anatase TiO2/ZrO2 (001) superlattice, 2/1 cation monolayers per period, unstressed, C2/c phase, axes as in the undistorted anatase cell, a ≤ b; PBEsol on r²SCAN+rVV10 geometries (remark: this method missed its lab check); electronic contribution to the permittivity along a 5.76; relative permittivity at optical frequencies for E ∥ b 5.76; ε∞ (E ∥ c) 5.34